Relaxed structures from a DFT study of these cases:
- an N dangling bond (backed by three Ga) with S in place of the N near the interface of Si3N4 on the polar faces of GaN
- an N dangling bond (backed by three Ga) near the interface of Si3N4 on the polar faces of GaN

They can include metastable forms and reference structures, such as a clean host or a free molecule. Learned potentials proposed many of the starting structures, and made any amorphous part.

A periodic cell (Ga75H20N145SSi50, charge +2), relaxed in r2SCAN:
291
Lattice="11.4786 0 0 -0.4415 11.4701 0 -0.2932 -0.2245 23.9293" pbc="T T T"
H 7.203 10.353 0.006
N 10.151 1.23 0.431
N 0.055 6.621 0.529
S 8.215 7.355 0.457
N 9.185 4.37 0.684
N 6.971 1.983 0.793
N 3.82 2.715 0.834
N 0.754 3.57 0.831
N 6.084 4.949 0.773
N 2.127 8.868 0.823
N 10.541 9.67 0.771
N 4.283 11.101 0.778
N 1.674 0.458 0.873
N 3.044 5.771 0.898
N 5.171 8.098 0.896
N 7.386 10.452 0.995
Ga 8.728 2.476 1.249
Ga 10.23 7.87 1.342
Ga 9.212 10.977 1.317
Ga 0.37 1.699 1.367
Ga 5.657 3.161 1.424
Ga 10.939 4.871 1.423
Ga 4.751 6.266 1.425
Ga 1.776 7.042 1.377
Ga 0.825 10.199 1.387
Ga 6.502 0.303 1.455
Ga 3.374 0.915 1.465
Ga 2.563 4.067 1.475
Ga 7.799 5.423 1.504
Ga 3.856 9.364 1.503
Ga 6.864 8.711 1.57
N 0.34 1.745 3.336
N 8.78 2.502 3.266
N 10.954 4.833 3.338
N 1.679 7.094 3.349
N 10.094 7.85 3.284
N 9.202 10.941 3.291
N 6.514 0.203 3.402
N 3.456 0.952 3.407
N 5.635 3.259 3.378
N 2.556 4.007 3.409
N 7.855 5.533 3.398
N 4.796 6.318 3.385
N 3.885 9.373 3.416
N 0.798 10.133 3.353
N 6.975 8.624 3.454
Ga 1.665 0.457 3.999
Ga 10.074 1.238 3.996
Ga 6.998 2 3.972
Ga 3.885 2.736 4.042
Ga 0.788 3.512 4.006
Ga 9.205 4.257 3.997
Ga 6.075 5.026 4.039
Ga 3.007 5.809 3.997
Ga -0.068 6.6 4.018
Ga 8.331 7.338 3.987
Ga 2.102 8.87 4.03
Ga 10.512 9.655 3.974
Ga 7.441 10.44 4.013
Ga 5.201 8.088 4.065
Ga 4.328 11.163 4.066
N 6.995 1.991 5.936
N 9.205 4.275 5.938
N 8.33 7.348 5.932
N 10.516 9.649 5.928
N 1.674 0.46 5.963
N 10.082 1.226 5.955
N 3.887 2.746 5.985
N 0.798 3.512 5.956
N 6.098 5.035 5.97
N 3.007 5.808 5.952
N -0.08 6.586 5.958
N 5.211 8.098 5.991
N 2.114 8.879 5.971
N 7.441 10.418 5.957
N 4.329 11.164 6.003
Ga 6.547 0.211 6.604
Ga 3.431 0.968 6.63
Ga 0.367 1.734 6.629
Ga 8.752 2.493 6.593
Ga 5.661 3.244 6.601
Ga 2.563 4.027 6.609
Ga 10.969 4.792 6.595
Ga 7.874 5.559 6.559
Ga 4.769 6.304 6.608
Ga 1.697 7.089 6.598
Ga 10.086 7.88 6.594
Ga 6.993 8.626 6.571
Ga 3.88 9.375 6.616
Ga 0.794 10.154 6.625
Ga 9.204 10.914 6.609
N 8.751 2.499 8.542
N 10.984 4.793 8.544
N 7.872 5.57 8.496
N 1.708 7.091 8.538
N 10.099 7.906 8.543
N 6.989 8.628 8.514
N 6.539 0.196 8.562
N 3.435 0.97 8.583
N 0.381 1.731 8.6
N 5.657 3.239 8.55
N 2.568 4.022 8.565
N 4.778 6.292 8.552
N 3.883 9.359 8.553
N 0.808 10.153 8.594
N 9.207 10.913 8.567
Ga 9.196 4.304 9.126
Ga -0.065 6.605 9.136
Ga 8.326 7.357 9.118
Ga 5.228 8.087 9.138
Ga 10.079 1.23 9.197
Ga 6.987 1.98 9.188
Ga 3.888 2.753 9.218
Ga 0.823 3.516 9.243
Ga 6.122 5.021 9.153
Ga 3.004 5.804 9.2
Ga 2.125 8.862 9.22
Ga 7.437 10.398 9.181
Ga 4.31 11.144 9.174
Ga 1.697 0.447 9.288
Ga 10.536 9.681 9.278
N 8.341 7.379 11.035
N 10.061 1.246 11.138
N 9.192 4.343 11.052
N 6.139 4.988 11.109
N -0.065 6.638 11.058
N 5.243 8.049 11.077
N 7.429 10.393 11.149
N 4.272 11.095 11.112
N 6.99 1.96 11.158
N 3.892 2.759 11.18
N 0.824 3.531 11.246
N 3.002 5.803 11.153
N 2.141 8.833 11.18
N 1.715 0.433 11.278
N 10.549 9.744 11.314
Ga 10.953 4.871 11.648
Ga 6.477 0.151 11.703
Ga 8.77 2.566 11.696
Ga 7.869 5.626 11.709
Ga 4.798 6.255 11.696
Ga 10.086 7.901 11.725
Ga 6.997 8.591 11.698
Ga 3.928 9.284 11.742
Ga 5.67 3.22 11.763
Ga 1.669 7.054 11.808
Ga 3.492 0.963 11.861
Ga 0.344 1.715 11.859
Ga 2.6 4.051 11.907
Ga 9.124 11.002 11.86
Ga 0.92 10.105 11.998
H 3.812 1.132 13.45
H 0.198 1.539 13.399
N 6.108 -0.03 13.536
N 8.936 2.953 13.552
N 10.784 5.201 13.585
N 8.074 5.781 13.633
N 5.012 6.099 13.603
N 9.995 7.815 13.628
N 6.981 8.287 13.593
N 1.408 7.108 13.743
N 4.056 8.674 13.743
N 2.969 4.272 13.816
N 9.03 -0.012 13.927
N 5.585 3.13 13.87
H -0.026 4.532 13.996
N 1.557 9.795 13.958
H 6.563 3.367 14.081
Si 9.142 4.572 14.083
H 4.261 9.615 14.118
Si 8.397 7.424 14.15
Si 5.496 7.617 14.194
Si -0.223 6.83 14.265
Si 4.593 4.641 14.364
Si 5.6 1.31 14.542
H 0.447 2.671 14.454
Si 2.387 8.329 14.477
H 9.33 10.96 14.472
Si 6.966 11.158 14.607
Si 8.833 1.706 14.702
N 0.545 3.409 15.16
Si 0.888 10.586 15.248
N 7.25 1.358 15.264
Si 2.155 3.928 15.287
N 1.52 0.798 15.491
N 10.666 10.64 15.678
N 9.197 4.334 15.753
N 4.654 0.467 15.887
N 10.092 1.836 15.907
N 3.34 2.759 15.861
N 5.696 7.641 15.907
N 8.471 7.856 15.859
N 6.588 10.166 15.924
N -0.385 6.79 16.019
N 4.728 4.828 16.093
Si 10.601 3.46 16.179
N 2.81 8.036 16.172
Si -0.108 0.802 16.272
Si 3.02 1.168 16.255
H 9.03 5.124 16.362
N 1.961 5.268 16.408
Si 7.041 8.582 16.443
Si 9.806 7.586 16.902
Si 4.383 7.925 16.903
N 1.288 10.026 16.892
Si 5.277 10.871 16.905
Si 4.555 3.342 16.981
H 6.429 2.05 17.055
Si 3.462 5.398 17.208
Si 0.498 5.756 17.155
Si -0.363 10.197 17.299
N 4.244 9.584 17.515
N 11.073 4.212 17.618
Si 2.509 9.168 17.602
N 5.695 2.343 17.708
N 2.596 1.345 17.909
H 6.814 6.055 17.877
N 10.309 8.913 17.946
N -0.136 0.32 18
N 9.405 6.437 18.101
N 4.077 6.698 18.105
N 6.852 0.119 18.163
N 3.504 3.994 18.19
N 7.09 8.762 18.155
H 1.991 0.628 18.284
N 0.62 6.743 18.593
H 8.74 2.142 18.659
Si 7.939 6.001 18.824
Si 2.68 2.716 18.928
Si 7.375 10.361 18.869
N 9.646 2.207 19.117
Si 10.066 3.883 19.056
Si 5.911 1.267 19.151
N 2.118 8.847 19.333
Si 10.365 0.686 19.414
N 8.373 4.436 19.363
Si 10.582 6.516 19.375
N 8.981 10.675 19.493
Si 10.114 9.301 19.649
Si 6.515 8.135 19.727
Si 4.296 6.28 19.83
Si 1.624 7.266 19.942
N 4.984 -0.076 19.95
N 1.319 3.02 19.965
N 3.839 2.286 20.093
N 10.965 4.977 20.071
N 5.44 4.901 20.162
N 2.584 5.854 20.268
N 7.515 6.881 20.28
N 9.92 7.768 20.322
N 4.906 7.925 20.275
N 6.64 9.769 20.311
N 6.409 2.474 20.358
Si 7.127 4.033 20.449
N 2.15 0.317 20.495
Si 1.166 4.648 20.611
N -0.02 9.887 20.6
Si 1.724 10.062 20.579
Si 4.9 3.366 20.747
Si 3.782 0.734 20.79
Si 4.79 9.735 20.805
Si 1.132 1.587 21.049
N 10.991 0.935 21.129
H -0.382 10.693 21.125
Si 8.722 7.393 21.488
H 0.19 8.233 21.525
N 0.728 7.366 21.556
N 3.145 9.874 21.676
Si 7.277 10.163 21.889
N 8.345 0.35 22.113
N 7.363 4.298 22.184
N 8.333 8.877 22.237
N 0.809 4.819 22.318
N 9.595 6.003 22.321
H 7.543 0.902 22.439
N 4.506 3.632 22.402
N 5.545 10.155 22.404
N 4.081 0.938 22.465
Si 9.804 1.273 22.489
N 1.671 2.281 22.54
N 10.133 3.041 22.508
H 5.471 6.107 22.575
Si -0.13 6.228 22.638
Si 8.974 4.389 22.836
Si 3.426 2.399 23.042
Si 0.384 3.346 23.038
Si 5.777 4.713 22.951
Si 4.056 10.829 22.959
H 1.902 8.64 23.731
H 10.16 9.425 23.678
H 4.937 7.924 23.807

A periodic cell (Ga75H20N145SSi50, charge +2), relaxed in HSE06:
291
Lattice="11.4786 0 0 -0.4415 11.4701 0 -0.2932 -0.2245 23.9293" pbc="T T T"
H 7.298 10.75 0.033
S 8.25 7.744 0.118
N 10.159 1.263 0.466
N 0.044 6.652 0.487
N 9.186 4.433 0.658
N 6.072 5.012 0.711
N 6.972 2.039 0.793
N 3.82 2.744 0.825
N 0.75 3.598 0.821
N 3.042 5.809 0.846
N 2.116 8.906 0.835
N 10.574 9.762 0.769
N 4.28 11.127 0.799
N 1.684 0.495 0.852
N 5.159 8.144 0.876
N 7.405 10.591 1.02
Ga 8.732 2.491 1.269
Ga 10.29 7.952 1.284
Ga 0.404 1.73 1.387
Ga 5.638 3.206 1.404
Ga 10.955 4.912 1.402
Ga 7.755 5.355 1.448
Ga 4.721 6.311 1.408
Ga 1.788 7.066 1.354
Ga 0.86 10.267 1.435
Ga 9.247 11.044 1.384
Ga 6.464 0.387 1.5
Ga 3.358 0.954 1.479
Ga 2.569 4.122 1.455
Ga 6.814 8.852 1.497
Ga 3.837 9.397 1.525
N 10.088 7.891 3.215
N 0.343 1.783 3.347
N 8.782 2.544 3.265
N 10.956 4.872 3.314
N 7.857 5.607 3.303
N 1.675 7.132 3.332
N 9.215 10.981 3.324
N 6.508 0.249 3.423
N 3.461 0.992 3.416
N 5.64 3.308 3.356
N 2.558 4.043 3.393
N 4.798 6.362 3.365
N 6.985 8.672 3.368
N 3.888 9.409 3.426
N 0.807 10.168 3.381
Ga 1.672 0.498 4.02
Ga 10.086 1.286 4.02
Ga 6.995 2.049 3.985
Ga 3.885 2.779 4.042
Ga 0.798 3.551 4.006
Ga 9.213 4.307 3.975
Ga 6.067 5.076 4.02
Ga 3.004 5.845 3.984
Ga -0.067 6.637 3.997
Ga 8.333 7.399 3.952
Ga 5.211 8.123 4.049
Ga 2.105 8.894 4.044
Ga 10.524 9.69 3.986
Ga 7.442 10.482 4.016
Ga 4.32 11.201 4.087
N 6.996 2.022 5.935
N 0.798 3.545 5.949
N 9.199 4.312 5.909
N 6.107 5.068 5.943
N 3.01 5.838 5.937
N -0.084 6.618 5.934
N 8.33 7.38 5.891
N 10.517 9.672 5.928
N 7.441 10.442 5.948
N 1.676 0.489 5.973
N 10.081 1.258 5.963
N 3.892 2.777 5.979
N 5.223 8.128 5.971
N 2.119 8.903 5.976
N 4.33 11.19 6.012
Ga 6.549 0.238 6.612
Ga 3.436 0.999 6.641
Ga 0.37 1.766 6.639
Ga 8.751 2.528 6.595
Ga 5.662 3.278 6.602
Ga 2.567 4.057 6.609
Ga 10.968 4.823 6.588
Ga 7.875 5.594 6.553
Ga 4.772 6.334 6.6
Ga 1.697 7.112 6.598
Ga 10.085 7.904 6.595
Ga 6.996 8.652 6.576
Ga 3.887 9.398 6.622
Ga 0.799 10.179 6.634
Ga 9.205 10.939 6.616
N 8.751 2.521 8.536
N 5.661 3.26 8.542
N 10.982 4.813 8.532
N 7.874 5.59 8.484
N 4.782 6.31 8.538
N 1.706 7.105 8.532
N 10.097 7.922 8.537
N 6.992 8.644 8.51
N 6.543 0.213 8.561
N 3.441 0.987 8.585
N 0.382 1.75 8.599
N 2.571 4.04 8.557
N 3.888 9.373 8.553
N 0.808 10.167 8.594
N 9.207 10.928 8.566
Ga 9.197 4.324 9.13
Ga -0.065 6.62 9.141
Ga 8.327 7.373 9.128
Ga 5.231 8.099 9.148
Ga 10.079 1.248 9.198
Ga 6.986 1.998 9.194
Ga 3.891 2.772 9.225
Ga 0.827 3.537 9.244
Ga 6.123 5.039 9.159
Ga 3.007 5.82 9.204
Ga 2.128 8.875 9.226
Ga 7.437 10.413 9.193
Ga 4.314 11.158 9.186
Ga 1.701 0.461 9.291
Ga 10.537 9.695 9.288
N 8.34 7.384 11.039
N 10.059 1.251 11.133
N 9.193 4.348 11.052
N 6.14 4.992 11.106
N 3.004 5.812 11.146
N -0.067 6.644 11.058
N 5.246 8.052 11.082
N 4.278 11.097 11.118
N 6.989 1.967 11.156
N 3.894 2.766 11.174
N 0.826 3.54 11.235
N 2.144 8.839 11.179
N 7.427 10.399 11.158
N 1.716 0.436 11.267
N 10.549 9.748 11.317
Ga 6.476 0.161 11.722
Ga 8.77 2.57 11.699
Ga 10.956 4.875 11.651
Ga 7.868 5.629 11.721
Ga 4.796 6.254 11.713
Ga 10.086 7.904 11.74
Ga 6.996 8.593 11.714
Ga 0.349 1.722 11.846
Ga 5.666 3.222 11.776
Ga 1.67 7.058 11.815
Ga 3.93 9.285 11.753
Ga 3.491 0.97 11.865
Ga 2.604 4.061 11.925
Ga 9.125 11.008 11.864
Ga 0.927 10.11 12.005
H 0.205 1.524 13.389
H 3.767 1.114 13.452
N 6.113 -0.011 13.557
N 8.941 2.94 13.554
N 10.796 5.188 13.586
N 8.085 5.766 13.636
N 5.021 6.081 13.609
N 9.994 7.809 13.638
N 6.984 8.272 13.606
N 1.398 7.115 13.741
N 4.058 8.66 13.749
N 2.962 4.259 13.805
N 9.026 -0.013 13.941
N 5.586 3.113 13.872
H -0.012 4.526 14
N 1.568 9.796 13.96
H 6.556 3.361 14.091
Si 9.154 4.561 14.078
H 4.263 9.594 14.132
Si 8.399 7.404 14.155
Si 5.497 7.591 14.198
Si -0.221 6.822 14.26
H 0.461 2.644 14.45
Si 4.566 4.624 14.36
Si 2.383 8.319 14.479
H 9.324 10.96 14.484
Si 5.609 1.315 14.583
Si 6.964 11.16 14.631
Si 8.838 1.702 14.714
N 0.566 3.38 15.153
N 7.262 1.354 15.298
Si 2.188 3.885 15.269
Si 0.896 10.572 15.252
N 1.523 0.778 15.507
N 9.216 4.31 15.744
N 10.673 10.622 15.683
N 4.667 0.436 15.911
N 10.107 1.818 15.911
N 3.377 2.711 15.852
N 5.697 7.627 15.913
N 8.467 7.837 15.873
N 6.601 10.159 15.949
N -0.387 6.766 16.015
N 4.719 4.797 16.097
Si 10.625 3.441 16.158
N 2.806 8.019 16.177
Si -0.095 0.783 16.274
Si 3.029 1.145 16.27
H 9.072 5.104 16.349
N 1.961 5.227 16.412
Si 7.036 8.569 16.449
Si 9.811 7.559 16.894
Si 4.377 7.903 16.899
N 1.287 10.002 16.898
Si 5.277 10.837 16.927
Si 4.551 3.3 16.981
H 6.427 2.005 17.081
Si 0.5 5.729 17.144
Si 3.459 5.355 17.203
Si -0.361 10.172 17.295
N 4.25 9.549 17.534
N 11.078 4.19 17.606
Si 2.518 9.146 17.589
N 5.697 2.306 17.732
H 6.816 5.996 17.787
N 2.591 1.305 17.917
N 10.308 8.886 17.949
N -0.137 0.286 18.007
N 9.407 6.417 18.102
N 4.076 6.665 18.105
N 6.842 0.062 18.232
N 3.517 3.965 18.211
N 7.073 8.737 18.182
H 2.003 0.583 18.302
N 0.603 6.735 18.583
H 8.771 2.109 18.659
Si 7.931 5.925 18.743
Si 2.698 2.674 18.92
Si 7.383 10.318 18.93
Si 10.079 3.86 19.033
N 9.666 2.18 19.135
Si 5.888 1.234 19.171
N 8.365 4.381 19.32
N 2.128 8.823 19.342
Si 10.38 0.658 19.413
Si 10.578 6.493 19.377
N 8.995 10.651 19.524
Si 10.111 9.276 19.632
Si 6.501 8.065 19.715
Si 4.272 6.219 19.807
Si 1.618 7.236 19.912
N 5 -0.172 20.009
N 1.349 2.986 19.977
N 3.888 2.198 20.057
N 10.951 4.948 20.061
N 5.434 4.85 20.171
N 7.47 6.761 20.221
N 2.567 5.824 20.257
N 9.85 7.762 20.346
N 4.899 7.88 20.292
N 6.422 2.425 20.386
Si 7.117 3.998 20.414
N 6.766 9.628 20.413
N 2.146 0.276 20.515
Si 1.15 4.62 20.588
N -0.032 9.845 20.609
Si 1.71 10.022 20.581
Si 4.91 3.305 20.741
Si 3.784 0.671 20.798
Si 4.721 9.644 20.839
Si 1.142 1.563 21.056
H -0.382 10.677 21.1
N 10.997 0.897 21.154
Si 8.682 7.141 21.402
N 0.694 7.327 21.511
H 0.162 8.196 21.479
N 3.107 9.828 21.717
Si 7.157 10.017 22.023
N 8.394 0.132 22.248
N 7.357 4.29 22.156
N 0.793 4.792 22.3
N 9.581 5.925 22.302
N 4.495 3.604 22.383
N 5.48 10.062 22.45
N 4.068 0.913 22.474
Si 9.834 1.211 22.526
N 1.671 2.269 22.543
N 10.111 2.988 22.522
H 5.457 6.115 22.509
N 8.023 8.39 22.535
H 7.602 0.706 22.569
Si -0.131 6.198 22.6
Si 8.964 4.332 22.808
Si 5.755 4.718 22.876
Si 3.413 2.387 23.037
Si 0.383 3.329 23.031
Si 4.003 10.809 22.983
H 1.894 8.704 23.746
H 10.322 9.596 23.684
H 4.873 7.976 23.788

A periodic cell (Ga75H20N145SSi50, charge +1, net moment 1 μB), relaxed in HSE06:
291
Lattice="11.4786 0 0 -0.4415 11.4701 0 -0.2932 -0.2245 23.9293" pbc="T T T"
H 7.179 10.395 0.016
N 10.156 1.236 0.437
S 8.227 7.423 0.408
N 0.054 6.626 0.516
N 9.188 4.384 0.677
N 1.681 0.457 0.849
N 6.979 1.99 0.802
N 3.826 2.719 0.83
N 0.759 3.574 0.826
N 6.087 4.963 0.756
N 2.124 8.874 0.839
N 10.551 9.688 0.784
N 4.287 11.1 0.778
N 3.05 5.779 0.871
N 5.175 8.105 0.906
N 7.39 10.467 0.999
Ga 8.733 2.486 1.257
Ga 10.255 7.883 1.339
Ga 9.22 10.992 1.33
Ga 0.397 1.696 1.365
Ga 5.659 3.172 1.415
Ga 10.95 4.876 1.412
Ga 4.735 6.268 1.425
Ga 1.792 7.036 1.368
Ga 0.84 10.223 1.413
Ga 6.497 0.317 1.467
Ga 3.362 0.922 1.462
Ga 2.575 4.09 1.466
Ga 7.797 5.441 1.467
Ga 3.854 9.367 1.512
Ga 6.857 8.729 1.579
N 0.342 1.753 3.337
N 8.784 2.513 3.268
N 10.957 4.842 3.329
N 1.679 7.102 3.349
N 10.097 7.858 3.277
N 9.204 10.949 3.297
N 6.515 0.211 3.408
N 3.463 0.96 3.408
N 5.64 3.27 3.371
N 2.559 4.011 3.406
N 7.861 5.556 3.363
N 4.802 6.328 3.388
N 3.889 9.38 3.423
N 0.801 10.139 3.374
N 6.979 8.634 3.455
Ga 1.671 0.467 4
Ga 10.081 1.249 4
Ga 6.999 2.011 3.971
Ga 3.888 2.745 4.039
Ga 0.794 3.519 4.003
Ga 9.207 4.273 3.985
Ga 6.081 5.038 4.03
Ga 3.009 5.814 3.988
Ga -0.062 6.606 4.016
Ga 8.336 7.349 3.986
Ga 2.103 8.872 4.037
Ga 10.517 9.663 3.981
Ga 7.443 10.45 4.021
Ga 5.203 8.092 4.07
Ga 4.327 11.172 4.072
N 6.997 1.996 5.934
N 9.204 4.284 5.928
N 3.01 5.814 5.948
N 8.331 7.354 5.929
N 10.515 9.654 5.932
N 1.676 0.467 5.965
N 10.082 1.232 5.957
N 3.891 2.751 5.982
N 0.798 3.52 5.953
N 6.105 5.042 5.962
N -0.08 6.592 5.955
N 5.215 8.104 5.994
N 2.117 8.883 5.977
N 7.442 10.423 5.961
N 4.331 11.168 6.007
Ga 6.548 0.218 6.609
Ga 3.435 0.974 6.632
Ga 0.369 1.741 6.63
Ga 8.752 2.501 6.591
Ga 5.663 3.252 6.599
Ga 2.566 4.032 6.606
Ga 10.969 4.797 6.593
Ga 7.875 5.565 6.561
Ga 4.771 6.307 6.606
Ga 1.699 7.092 6.599
Ga 10.088 7.884 6.599
Ga 6.995 8.63 6.577
Ga 3.882 9.38 6.622
Ga 0.796 10.159 6.627
Ga 9.205 10.92 6.616
N 8.75 2.504 8.538
N 5.659 3.243 8.545
N 10.983 4.797 8.541
N 7.873 5.573 8.496
N 4.78 6.294 8.548
N 1.707 7.093 8.537
N 10.098 7.909 8.546
N 6.99 8.631 8.518
N 6.54 0.2 8.564
N 3.438 0.972 8.582
N 0.38 1.735 8.597
N 2.569 4.025 8.559
N 3.884 9.361 8.556
N 0.806 10.154 8.593
N 9.206 10.915 8.571
Ga 9.197 4.307 9.13
Ga -0.064 6.607 9.141
Ga 8.326 7.359 9.125
Ga 5.227 8.087 9.145
Ga 10.078 1.234 9.197
Ga 6.985 1.985 9.192
Ga 3.889 2.757 9.22
Ga 0.825 3.521 9.243
Ga 6.121 5.023 9.159
Ga 3.005 5.806 9.203
Ga 2.125 8.864 9.224
Ga 7.435 10.401 9.191
Ga 4.311 11.146 9.183
Ga 1.698 0.448 9.286
Ga 10.537 9.683 9.286
N 8.338 7.379 11.038
N 10.057 1.246 11.135
N 9.193 4.342 11.053
N 6.137 4.986 11.108
N 3 5.806 11.147
N -0.067 6.638 11.059
N 5.242 8.047 11.08
N 4.275 11.093 11.117
N 6.987 1.963 11.157
N 3.891 2.76 11.173
N 0.823 3.533 11.237
N 2.14 8.834 11.18
N 7.424 10.395 11.159
N 1.712 0.43 11.265
N 10.547 9.743 11.317
Ga 6.472 0.158 11.718
Ga 8.768 2.566 11.699
Ga 10.955 4.87 11.652
Ga 7.866 5.624 11.717
Ga 4.793 6.251 11.708
Ga 10.085 7.899 11.735
Ga 6.994 8.588 11.708
Ga 3.926 9.281 11.749
Ga 0.347 1.716 11.847
Ga 5.662 3.218 11.774
Ga 1.668 7.054 11.817
Ga 3.486 0.965 11.862
Ga 2.6 4.056 11.923
Ga 9.123 11.003 11.862
Ga 0.923 10.106 12.005
H 3.754 1.116 13.448
H 0.204 1.524 13.391
N 6.108 0.002 13.553
N 8.942 2.948 13.551
N 10.793 5.195 13.587
N 8.082 5.769 13.633
N 5.016 6.089 13.604
N 9.99 7.812 13.633
N 6.98 8.274 13.599
N 1.394 7.126 13.741
N 4.055 8.668 13.744
N 2.951 4.272 13.801
N 9.024 -0.003 13.939
N 5.577 3.123 13.871
H -0.017 4.533 14.005
N 1.565 9.809 13.959
H 6.547 3.375 14.089
Si 9.152 4.568 14.078
Si 8.396 7.408 14.15
H 4.261 9.603 14.126
Si 5.492 7.598 14.193
Si -0.225 6.831 14.262
Si 4.554 4.637 14.357
H 0.455 2.656 14.458
Si 2.38 8.332 14.479
H 9.322 10.971 14.484
Si 5.606 1.33 14.579
Si 6.961 11.175 14.623
Si 8.838 1.713 14.713
N 0.558 3.394 15.158
N 7.259 1.368 15.289
Si 2.18 3.905 15.269
Si 0.898 10.592 15.251
N 1.523 0.798 15.506
N 9.207 4.321 15.745
N 10.675 10.642 15.677
N 3.37 2.735 15.848
N 4.661 0.459 15.902
N 10.103 1.833 15.909
N 5.693 7.64 15.906
N 8.466 7.846 15.861
N 6.594 10.169 15.933
N -0.393 6.779 16.014
N 4.707 4.823 16.09
Si 10.617 3.457 16.166
N 2.805 8.037 16.173
Si -0.096 0.801 16.275
Si 3.025 1.171 16.272
H 9.05 5.11 16.353
N 1.954 5.248 16.405
Si 7.036 8.58 16.435
Si 9.805 7.574 16.895
Si 4.377 7.923 16.897
N 1.289 10.023 16.895
Si 5.272 10.86 16.912
Si 4.538 3.332 16.979
H 6.415 2.038 17.062
Si 0.496 5.747 17.147
Si 3.45 5.385 17.201
Si -0.362 10.192 17.292
N 4.25 9.571 17.524
N 11.07 4.211 17.61
Si 2.516 9.162 17.59
N 5.691 2.343 17.717
N 2.591 1.341 17.919
H 6.805 6.052 17.86
N 10.304 8.909 17.937
N -0.144 0.306 18.002
N 9.401 6.433 18.101
N 4.07 6.692 18.101
N 6.845 0.11 18.179
N 3.506 3.995 18.204
N 7.09 8.759 18.158
H 2.03 0.607 18.321
N 0.609 6.751 18.58
H 8.761 2.139 18.652
Si 7.934 5.98 18.8
Si 2.685 2.713 18.926
Si 7.378 10.357 18.867
Si 10.075 3.886 19.046
Si 5.898 1.271 19.148
N 9.658 2.205 19.125
N 2.124 8.843 19.333
Si 10.373 0.682 19.415
N 8.368 4.423 19.351
Si 10.582 6.509 19.372
N 8.984 10.668 19.513
Si 10.12 9.295 19.628
Si 6.51 8.12 19.714
Si 4.282 6.261 19.813
Si 1.617 7.259 19.922
N 4.986 -0.096 19.962
N 1.323 3.016 19.967
N 3.847 2.266 20.09
N 10.954 4.972 20.067
N 5.438 4.893 20.175
N 2.574 5.852 20.26
N 7.496 6.848 20.266
N 9.894 7.775 20.324
N 4.907 7.921 20.271
N 6.669 9.746 20.323
N 6.407 2.465 20.366
Si 7.118 4.028 20.437
N 2.147 0.307 20.505
Si 1.148 4.647 20.598
N -0.021 9.879 20.59
Si 1.723 10.053 20.572
Si 4.903 3.352 20.746
Si 3.781 0.719 20.792
Si 4.762 9.716 20.794
Si 1.14 1.591 21.05
N 10.996 0.928 21.139
H -0.377 10.697 21.098
Si 8.717 7.28 21.45
N 0.71 7.355 21.533
H 0.167 8.216 21.491
N 3.141 9.868 21.68
Si 7.205 10.195 21.898
N 8.351 0.323 22.152
N 7.365 4.295 22.176
N 8.281 8.81 22.244
N 0.802 4.817 22.309
N 9.587 5.983 22.319
N 4.51 3.621 22.398
N 5.526 10.141 22.403
N 4.077 0.932 22.467
H 7.565 0.887 22.495
Si 9.823 1.268 22.504
N 1.679 2.289 22.535
N 10.133 3.031 22.517
H 5.474 6.107 22.559
Si -0.13 6.22 22.622
Si 8.973 4.371 22.831
Si 5.773 4.711 22.93
Si 3.424 2.399 23.04
Si 0.393 3.349 23.035
Si 4.033 10.827 22.96
H 1.896 8.659 23.749
H 10.233 9.464 23.695
H 4.933 7.927 23.819
